| Compound | Space group | System | Method | Remark | Result |
|---|---|---|---|---|---|
| Co1 K3 N6 O12 | Fm$\bar{3}$ | - | DD-RSH-CAM | - | calculated widest gap near the Fermi level 7.488 eV; calculated gap between filled and empty levels 7.488 eV |
| Au2 Ba1 Se4 Si1 | I222 | - | PET-OMAD-S (machine-learned potential) | - | volume 26 Å³ per atom |
| Cs3 Ga1 O6 Tl2 | C2/m | - | HSE06 | - | density 7.984 g/cm³; mean distance to the nearest neighbour 2.347 Å; lattice constant a 5.915 Å; lattice constant b 10.27 Å; lattice constant c 6.946 Å; β of the conventional cell 106.4 ° |
| Ni1 Pb3 Sr1 | I4mm | - | PET-OMat-S (machine-learned potential) | - | volume 28 Å³ per atom |
| Mg3 Sn3 Ta2 Zn3 Zr1 | P$\bar{1}$ | - | PET-MAD-S 1.6 (machine-learned potential) | - | shear modulus (Hill average) 35.03 GPa; Young's modulus (Hill average) 92.40 GPa; highest zone-centre vibration of the computed cell 317.8 cm⁻¹; energy of mixing from MgZrZnSn and MgTaZnSn in the Pmmm structure -6.799 meV/atom; Poisson's ratio (Hill average) 0.319; longitudinal speed of sound in a polycrystal 4.071 km/s |
| C1 F1 La1 N2 | P2$_{1}$/m | - | RS-DDH | - | calculated band gap 4.8 eV |
| Co1 Cu2 Ru1 | P4/mmm | - | r²SCAN | - | density of states within about 0.4 eV of the Fermi level 0.734 states/eV per atom; spin polarisation near the Fermi level -12.48 %; largest spin moment on one atom 2.030 μB |
| Sc5Si2Te2 | Cmce | (001) surface, 10.8 Å film | HSE06 | - | work function 2.8 eV |
| Ga2TeSe | P3m1 | neutral Se vacancy (site 3 of 3), 36-atom cell | r2SCAN+D3(BJ) | - | mean outward shift of the defect site's first shell of neighbours -0.280 Å; largest shift of a host atom 0.283 Å |
| Al1 Co1 Ru1 (0 0 1) | Cmcm | 4.2 Å film | PBEsol | - | magnetic moment 0.8 μB per atom |
| Al1 N6 Sc5 | P$\bar{3}$m1 | cadmium substituting for scandium (site 3 of 3), 1 in 20 | vdW-DF3-opt1 | doubtful: it includes the strain energy of another functional's geometry | substitution energy 6.7 eV |
| Mo3 Nb2 W2 (0 0 1) | C2/m | 21.1 Å film | PBEsol | - | density of states within about 0.2 eV of the Fermi level 0.628 states/eV per atom |
| WMo4Rh5 | P4/mmm | - | WC | - | formation energy -0.2 eV per atom |
| Au1 Ga1 Zn4 (1 1 0) | P4/mmm | 9.7 Å film | HISS | doubtful | density of states within about 0.2 eV of the Fermi level 0.220 states/eV per atom |
| Ba1 Bi1 O6 Rh1 (11$\bar{2}$0) | P312 | 5.4 Å film | PBEsol | - | magnetic moment 0.0 μB per atom |
| CdSiAsP | I212121 | neutral As-on-P antisite, 32-atom cell, from the pure elements | PBEsol+D3 | doubtful: it includes the strain energy of another functional's geometry | formation energy 0.2 eV |